DFT results

CsTcHCl6 (Cm); r2SCAN+rVV10; electric field gradient Vzz at Cs 2.35 ×10²¹ V/m²; cesium electric field gradient (EFG) asymmetry parameter 0.26; magnitude of the Cs quadrupole coupling constant 0.195 MHz; frequency of the uppermost Cs NQR line 0.042 MHz; electric field gradient Vzz at Tc 9.88 ×10²¹ V/m²; technetium electric field gradient (EFG) asymmetry parameter 0.03
C13H10Br2N2 (C2/c); r2SCAN+rVV10; electric field gradient Vzz at N -8.09 ×10²¹ V/m²; nitrogen electric field gradient (EFG) asymmetry parameter 0.04; magnitude of the N quadrupole coupling constant 4.00 MHz; frequency of the uppermost N NQR line 3.04 MHz; electric field gradient Vzz at Br 75.5 ×10²¹ V/m²; bromine electric field gradient (EFG) asymmetry parameter 0.08
C24H31BN9Tl (R3m); r2SCAN+rVV10; electric field gradient Vzz at Tl -14.3 ×10²¹ V/m²; thallium electric field gradient (EFG) asymmetry parameter 0.00; electric field gradient Vzz at B -1.32 ×10²¹ V/m²; boron electric field gradient (EFG) asymmetry parameter 0.00; magnitude of the B quadrupole coupling constant 1.29 MHz; frequency of the uppermost B NQR line 0.646 MHz
La5Rh3Al2 (I213); r2SCAN meta-GGA; electric field gradient Vzz at Rh 16.9 ×10²¹ V/m²; rhodium electric field gradient (EFG) asymmetry parameter 0.75; electric field gradient Vzz at Al 1.74 ×10²¹ V/m²; aluminum electric field gradient (EFG) asymmetry parameter 0.00; magnitude of the Al quadrupole coupling constant 6.18 MHz; frequency of the uppermost Al NQR line 1.86 MHz